Computed values

According to HSE12, tetragonal Sc2InAlN4 in P4/mmm has a calculated band gap of 2.39 eV.

According to PBEsol, a (100) thin film of ScRhPtIn (thickness t ≈ 11 Å) has a density of electronic states g(E) within roughly 0.2 eV on either side of the Fermi level of 0.434 states/eV per atom.

At the r²SCAN+D3(BJ)+SOC level, a phosphorus-for-selenium substitution (P(Se)) (site 1 of 3) in trigonal Hg5ZnS3Se3 in P3m1 (on 1 of 9 sublattice sites) (remark: doubtful: it includes the strain energy of another functional's geometry) shows a substitution energy of 1.18 eV.

At the PBEsol level, tetragonal YMnGe in P4/nmm (remark: without LO-TO splitting) shows a highest Γ-point phonon frequency of 266 cm-1.

At the HSE06 level, the (001) facet of monoclinic LaAl3O6 in C2/c (5.4 Å thin film) shows a calculated minimum direct energy gap of 5.080 eV.

According to TASK, trigonal SrMnTeO6 in P312 has a maximum spin magnetic moment on a single atom of 3.084 μ_B.

At the PBEsol level, a neutral palladium vacancy (V(Pd)) (site 1 of 3) in orthorhombic RuPd5GeSi2 in Amm2 (36-atom supercell, referenced to the pure elements) shows a defect formation enthalpy ΔHf of 1.38 eV.

At the MACE-MPA-0 (machine-learned potential) level, the (110) facet of tetragonal Pt2PdCu3 in P4/mmm (3.9 Å thin film) shows a specific surface energy of 1.60 J/m2.

According to SG4, a (100) film of YZnSn2 (about 9 Å thick) has an electron work function of 3.77 eV.

According to PBEsol, orthorhombic Mg4NiZn in Fmmm has a unit-cell edge length a of 8.995 Å, a lattice constant b of 9.012 Å and a unit-cell edge length c of 10.82 Å.

At the HSEsol level, the (010) facet of orthorhombic ordered Cd0.5Zn0.5O in Cmc21 (19.0 Å thin film) shows a calculated band gap of 1.09 eV.

At the r2SCAN level, the (100) facet of tetragonal HfCo4As2 in P42/mnm (10.4 Å thin film) shows a magnetic moment per atom of 0.95 μB per atom.

At the HSE06 level, a ruthenium-for-iron substitution (Ru(Fe)) (site 2 of 2) in triclinic LiFeO3 in P1 (on 1 of 6 sublattice sites) (remark: not the ground state) shows a calculated electronic gap between occupied and empty levels of 1.340 eV, a total magnetization of the cell of 16 μ_B and a maximum spin magnetic moment on a single atom of 2.676 μ_B.

At the r2SCAN level, trigonal SrPtPoO6 in P312 shows a unit-cell edge length a of 5.384 Å and a unit-cell edge length c of 5.378 Å.

At the r2SCAN level, orthorhombic La3Al2Sn2 in Immm shows a ΔHf of -0.75 eV atom⁻¹.

According to MS0, the (100) facet of tetragonal YZrAs in P4/nmm (4.1 Å thin film) (remark: doubtful: it includes the strain energy of another functional's geometry) has a specific surface energy of 1.39 J/m2.

According to HSE06, a tungsten-for-scandium substitution (W(Sc)) (next to 3 As, 2 S and 1 Sb) in triclinic Sc6SbAs3S2 in P-1 (on 1 of 18 sublattice sites) has a substitution energy of 4.86 eV.

At the r2SCAN level, monoclinic Sr4AsPClBr in P2/m shows a ΔHf of -1.91 eV atom⁻¹.

At the r2SCAN level, a manganese-for-copper substitution (Mn(Cu)) (site 2 of 2) in hexagonal Y2Cu2Te in P-6m2 (doped with 25% manganese) shows a unit-cell edge length a of 4.131 Å, a unit-cell edge length c of 8.014 Å, a mean distance between the dopant and its 3 nearest neighbours of 2.385 Å and a relative change in volume per atom of 2.293 %.

According to PET-OMat-S (machine-learned potential), the (001) facet of low cristobalite (silicon dioxide) (7.0 Å thin film) has a specific surface energy of 1.91 J/m2. Experiment gives SiO2 (phase not stated) a mean surface energy of 0.307 J/m² (silica).

According to r2SCAN, a neutral nitrogen vacancy (V(N)) (site 3 of 8) in trigonal InGa5Al2N8 in P3m1 (48-atom supercell, referenced to the pure elements) has a defect formation enthalpy ΔHf of 4.27 eV.

At the PBEsol+D3 level, the (11-20) facet of corundum-type indium(III) oxide (8.3 Å thin film) shows a CBM depth below vacuum of 5.71 eV. Experiment gives In2O3 (Ia-3) an electron affinity of 4.5 eV.

According to LDA, a bromine-for-sulfur substitution (Br(S)) (3-fold site) in monoclinic Sb2STe2 in Cm (on 1 of 6 sublattice sites) (remark: doubtful) has a total magnetization of the cell of 0.000 μ_B and a maximum spin magnetic moment on a single atom of 0.000 μ_B.

At the mBEEF level, the (001) surface of ScZnIn2 in Cmcm (12.4 Å film) shows a density of electronic states g(E) within roughly 0.2 eV on either side of the Fermi level of 0.697 states/eV per atom.

According to HSE06, orthorhombic tungsten telluride (remark: doubtful: it includes the strain energy of another functional's geometry) has a ΔHf of -0.15 eV atom⁻¹. Experiment gives WTe2 (Pmn21) a formation enthalpy of -38 kJ/mol (single crystal, 298.15 K, fluorine combustion calorimetry).

According to r2SCAN, Cd substituting for In (12-fold site) in LaAuIn5 in P4/mmm (1 in 20) has a substitution energy of 0.13 eV.

At the HSEsol level, the (010) facet of orthorhombic Pd2B in Pnnm (12.7 Å thin film) shows an electron work function of 4.58 eV.

At the HSE06 level, a (11-20) film of RbRuF6 (about 8 Å thick, with Br for the outermost F) shows an ionization energy of 7.77 eV.

According to PBEsol, tetragonal TaNi6Ga in P4/mmm has a density of electronic states g(E) within roughly 0.4 eV on either side of the Fermi level of 0.406 states/eV per atom.

At the HISS level, the (010) facet of orthorhombic Y6Au5Sn in Cmmm (7.6 Å thin film) shows a density of electronic states g(E) within roughly 0.2 eV on either side of the Fermi level of 0.558 states/eV per atom.

According to CAM-B3LYP, a selenium-for-chlorine substitution (Se(Cl)) (next to 2 Cd) in monoclinic K2CdCl4 in C2/m (on 1 of 16 sublattice sites) has a calculated electronic gap between occupied and empty levels of 5.099 eV, a total magnetization of the cell of 1 μ_B and a maximum spin magnetic moment on a single atom of 0.541 μ_B.

At the TM level, orthorhombic Nb5WC2N4 in Imm2 shows a density of electronic states g(E) within roughly 0.4 eV on either side of the Fermi level of 0.326 states/eV per atom.